SbGaS2Se (Cm); GGA-PBEsol; calculated direct gap E_g,dir 0.987 eV
Ca3VN3 (Cmcm); evGW0@r2SCAN; calculated direct gap E_g,dir 1.414 eV
C13H6F3I2N (P212121); LDA; calculated direct gap E_g,dir 2.309 eV
RbKC2O2 (Cmcm), under uniaxial strain of +3% in the [010] direction, other dimensions fixed; HSE; calculated direct gap E_g,dir 3.284 eV; strain-induced change in total energy 3.035 meV atom⁻¹; uniaxial normal stress (compression negative) 1.943 GPa
KCN5O2 (Cc), under biaxial strain of -1.5% in the (001) plane, other dimensions fixed; HSE; calculated direct gap E_g,dir 4.335 eV; strain-induced change in total energy 1.045 meV atom⁻¹; average in-plane normal stress (+ tensile, − compressive) -0.573 GPa
MgSn5O6 (P4mm), +2% biaxial strain in the (001) plane; HSE06@PBE; calculated direct gap E_g,dir 2.087 eV
titanium disulfide (TiS2) (C2/m); LDA; calculated direct gap E_g,dir 0.418 eV
Al2TeSe2 (P1); GGA-PBEsol; calculated direct gap E_g,dir 2.016 eV
Y2AlInN4 (Cmmm); TPSS; calculated direct gap E_g,dir 0.638 eV
PbSnMgTe3 (Imm2), (100) in-plane biaxial strain of +3%; SCAN0; calculated direct gap E_g,dir 1.792 eV
Be2Sn2P3Sb (C2); vdW-DF2; calculated direct gap E_g,dir 0.480 eV
C8H20AuF6N4P (C2/m), at 1 gigapascals; HSE06+D3 (remark: doubtful: the k-points may have missed a band edge, or a crossing of bands); calculated direct gap E_g,dir 4.834 eV
Ca3In2O6 (I4/mmm); DD-PBE0; calculated direct gap E_g,dir 3.970 eV
W3MoS2Se4Te2 (P3m1); LDA (remark: doubtful: the smearing may have much effect on the result); calculated direct gap E_g,dir 0.360 eV
CClP (I4mm); LDA; calculated direct gap E_g,dir 3.487 eV
ScIn3AlN5 (R3m); HSE; calculated direct gap E_g,dir 1.488 eV; hole effective mass m_h* harmonically averaged over directions 0.575 m₀
TlSe-type InGaSe2, under uniaxial strain of +2.4% in the [110] direction, other dimensions fixed; HSE; calculated direct gap E_g,dir 0.418 eV; strain-induced change in total energy 1.820 meV atom⁻¹; uniaxial normal stress (compression negative) 0.901 GPa
Na2AuGaF6 (C2/m), in the unit cell of Ag2AuGaF6; HSE; calculated direct gap E_g,dir 4.614 eV
chalcopyrite zinc silicon arsenide; PBEsol+D3; calculated direct gap E_g,dir 1.194 eV; vs experimental value: smallest direct gap = 2.12 eV (chalcopyrite, 300 K, A transition, pseudodirect material)
Ta2NbSbO10 (Pm), +4.5% biaxial strain in the (010) plane; PBE0@PBE; calculated direct gap E_g,dir 4.390 eV
1T-PtS2 (P-3m1), +1.12% shear strain between [1-100] and [0001]; HSE06+D3; calculated direct gap E_g,dir 1.672 eV; strain-induced change in total energy 0.155 meV atom⁻¹; shear stress σ_s 0.242 GPa
Cs2TiF2Br4 (C2/m); B3PW91; calculated direct gap E_g,dir 3.220 eV
SnCl2F (I4/mmm), in the unit cell of PbCl2F; HSE; calculated direct gap E_g,dir 3.270 eV
lead(II) sulfide (PbS) (P63mc), under biaxial strain of +2% in the (0001) plane, other dimensions fixed; LDA; calculated direct gap E_g,dir 0.168 eV; vs experimental value: unstrained PbS (rocksalt, Fm-3m): smallest direct gap = 0.41 eV (300 K, direct)